Compound & Space group & Method & Computed band gap [eV] \\
\hline
Zr5Zn4Si4 & I4/m, tetragonal & r2SCAN meta-GGA & 0.00 \\
Rb2BaCu2H6 & C2/m, monoclinic & HSE06 hybrid DFT & 2.06 \\
BaSrHfSnO6 & F-43m, cubic & GW (G₀W₀@r2SCAN) & 6.40 \\
SrCuOsO5 & C2/c, monoclinic & r2SCAN meta-GGA & 0.00 \\
L12 Mn3Sb & - & r2SCAN meta-GGA & 0.00 \\
BaLa2CuS4 & Cmcm, orthorhombic & HSE06 hybrid DFT & 0.00 \\
B4H10 & P2_1/c, monoclinic & HSE06 hybrid DFT & 7.26 \\
La2Cl3 & C2/m, monoclinic & HSE06 hybrid DFT & 0.80 \\
Ca4IrBi & C2/c & HSE06 hybrid DFT & 0.00 \\
SnSO4 & Pnma, orthorhombic & GW (G₀W₀@r2SCAN) & 6.56 \\
TlAgF4 & Cmmm, orthorhombic & HSE06 hybrid DFT & 1.44 \\
CeThS4 & P4/mmm, tetragonal & r2SCAN meta-GGA & 0.89 \\